Compound  Symmetry  Method  Result
O6Te2Th  P21/c  r2SCAN meta-GGA  nearest-neighbour bond length d(Te–O) 1.86 Å; nearest-neighbour bond length d(Th–O) 2.32 Å
FO10Rb2ScSi4  P21/m  r2SCAN meta-GGA  nearest-neighbour bond length d(Si–O) 1.58 Å; nearest-neighbour bond length d(Sc–O) 2.07 Å; nearest-neighbour bond length d(Sc–F) 2.09 Å; nearest-neighbour bond length d(Rb–O) 2.88 Å
BiRh3Te5  P2/m  r2SCAN meta-GGA  nearest-neighbour bond length d(Rh–Te) 2.63 Å; nearest-neighbour bond length d(Bi–Rh) 2.74 Å
IrPdSb6  C2/m  r2SCAN+rVV10  nearest-neighbour bond length d(Ir–Sb) 2.63 Å; nearest-neighbour bond length d(Pd–Sb) 2.67 Å
C6H3KN8O9  P-1  r2SCAN+rVV10  nearest-neighbour bond length d(K–O) 2.80 Å
CsF6KRh  P312  r2SCAN meta-GGA  nearest-neighbour bond length d(Rh–F) 1.92 Å; nearest-neighbour bond length d(K–F) 2.62 Å; nearest-neighbour bond length d(Cs–F) 3.01 Å
Sb2ScY2  P4/mbm  r2SCAN+rVV10  nearest-neighbour bond length d(Sc–Sb) 3.01 Å; nearest-neighbour bond length d(Y–Sb) 3.03 Å
CsI6ScY  C2  r2SCAN+rVV10  nearest-neighbour bond length d(Sc–I) 2.93 Å; nearest-neighbour bond length d(Y–I) 3.00 Å; nearest-neighbour bond length d(Cs–I) 3.75 Å
EuO6Ra2Sb  Fm-3m  r2SCAN meta-GGA  nearest-neighbour bond length d(Sb–O) 2.00 Å; nearest-neighbour bond length d(Eu–O) 2.29 Å; nearest-neighbour bond length d(Ra–O) 3.04 Å
Si2Sr3Zn2  C2/m  r2SCAN meta-GGA  shortest Si–Si bond length 2.50 Å; nearest-neighbour bond length d(Zn–Si) 2.52 Å; nearest-neighbour bond length d(Sr–Zn) 3.15 Å
Al4IrLa2Pt3  P-4m2  r2SCAN meta-GGA  nearest-neighbour bond length d(Ir–Al) 2.50 Å; nearest-neighbour bond length d(Pt–Al) 2.50 Å; nearest-neighbour bond length d(La–Pt) 3.28 Å
Co2In5Nb4  P2/m  r2SCAN meta-GGA  shortest Co–Co bond length 2.54 Å; nearest-neighbour bond length d(Nb–Co) 2.54 Å; nearest-neighbour bond length d(Co–In) 2.83 Å; nearest-neighbour bond length d(Nb–In) 2.95 Å
Br8CsTl2Zr  P2/m  r2SCAN+rVV10  nearest-neighbour bond length d(Zr–Br) 2.62 Å; shortest Br–Br bond length 2.93 Å; nearest-neighbour bond length d(Tl–Br) 3.21 Å; nearest-neighbour bond length d(Cs–Br) 3.77 Å
C10H8ClN3O2  P-1  r2SCAN+rVV10  nearest-neighbour bond length d(C–Cl) 1.74 Å
C15H12ClFN2O5  P-1  r2SCAN+rVV10  nearest-neighbour bond length d(C–Cl) 1.71 Å
Cl6Sn2Tl  C2/m  r2SCAN+rVV10  nearest-neighbour bond length d(Sn–Cl) 2.47 Å; nearest-neighbour bond length d(Tl–Cl) 3.16 Å
CaPd3Zr2  P4/mmm  r2SCAN meta-GGA  nearest-neighbour bond length d(Zr–Pd) 2.76 Å; nearest-neighbour bond length d(Ca–Pd) 3.25 Å
Li3Ce2AgS6  C2/m  r2SCAN meta-GGA  nearest-neighbour bond length d(Li–S) 2.51 Å; nearest-neighbour bond length d(Ce–S) 2.57 Å; nearest-neighbour bond length d(Ag–S) 2.74 Å
AlNi9Sc2  P4/mmm  r2SCAN meta-GGA  nearest-neighbour bond length d(Ni–Al) 2.47 Å; shortest Ni–Ni bond length 2.47 Å; nearest-neighbour bond length d(Sc–Ni) 2.57 Å
O4Sr2V  Pna21  r2SCAN+U  nearest-neighbour bond length d(V–O) 1.76 Å; nearest-neighbour bond length d(Sr–O) 2.46 Å
CuIn2S4  I-4  r2SCAN meta-GGA  nearest-neighbour bond length d(Cu–S) 2.28 Å; nearest-neighbour bond length d(In–S) 2.48 Å
K2Sc2TeS6  C2/m  r2SCAN+rVV10  nearest-neighbour bond length d(Sc–S) 2.60 Å; nearest-neighbour bond length d(Te–S) 2.64 Å; nearest-neighbour bond length d(K–S) 3.15 Å
Hf4IrNi3  Pmm2  r2SCAN meta-GGA  shortest Ni–Ni bond length 2.61 Å; nearest-neighbour bond length d(Hf–Ni) 2.62 Å; nearest-neighbour bond length d(Hf–Ir) 2.69 Å
La2Ag4ZnAl3  P-4m2  r2SCAN meta-GGA  nearest-neighbour bond length d(Ag–Al) 2.55 Å; nearest-neighbour bond length d(Ag–Zn) 2.62 Å; nearest-neighbour bond length d(La–Al) 3.43 Å